Computed values

low quartz (SiO2), Sn–As defect pair (Sn_{Si}–As_{Si}), charge 0, spin 1/2, about C1 symmetry, nucleus: O with 1 Si at 1.63 Å and 1 As at 1.83 Å, 1.83 Å from the atom with the most spin | DFT-HSE06 (remark: this charge is never the stable one) | net p spin on the atom (in its PAW sphere): 0.183 electrons